hexagonal Mo$_{3}$NbSe$_{8}$ (P-6m2) by rev-vdW-DF2 -> density 6.726 g/cm^3, average distance from each atom to its closest neighbor 2.557 angstrom, cell length a 3.339 angstrom, lattice parameter c 25.88 angstrom, mean Nb-site bond distance (CN = 6) 2.586 angstrom
rhombohedral HgMg$_{3}$SeTe$_{3}$ (R3m) by PBEsol -> density 4.784 g/cm^3, average distance from each atom to its closest neighbor 2.730 angstrom, cell length a 4.491 angstrom, lattice parameter c 43.84 angstrom, mean Mg-site bond distance (CN = 4) 2.747 angstrom
MgPbB4C4 (P2/m) by PBE -> density 4.806 g/cm^3, average distance from each atom to its closest neighbor 1.783 angstrom, cell length a 4.682 angstrom, b 2.810 angstrom, lattice parameter c 8.488 angstrom, angle β between the conventional lattice vectors a and c 92.84 °
hexagonal Si$_{3}$As$_{4}$ (P6$_{3}$/m) by PBE -> density 3.563 g/cm^3, average distance from each atom to its closest neighbor 2.409 angstrom, cell length a 10.23 angstrom, lattice parameter c 3.948 angstrom, mean As-site bond distance (CN = 3) 2.421 angstrom
cubic Al$_{12}$Nb (Im-3) by PBEsol -> density 3.137 g/cm^3, average distance from each atom to its closest neighbor 2.754 angstrom, cell length a 7.613 angstrom, mean Nb-site bond distance (CN = 12) 2.754 angstrom
rhombohedral ZnPbSSe (R3m) by PBEsol -> density 5.754 g/cm^3, average distance from each atom to its closest neighbor 2.491 angstrom, cell length a 4.045 angstrom, lattice parameter c 23.44 angstrom, mean Pb-site bond distance (CN = 4) 2.867 angstrom
Be3Ga (P-6m2) by PBEsol -> density 3.656 g/cm^3, average distance from each atom to its closest neighbor 2.296 angstrom, cell length a 2.451 angstrom, lattice parameter c 8.448 angstrom, mean Ga-site bond distance (CN = 12) 2.654 angstrom
tetragonal ScCuO$_{2}$ (P4/mmm) by PBE -> density 5.433 g/cm^3, average distance from each atom to its closest neighbor 2.056 angstrom, cell length a 3.877 angstrom, lattice parameter c 2.857 angstrom, mean Sc-site bond distance (CN = 4) 2.408 angstrom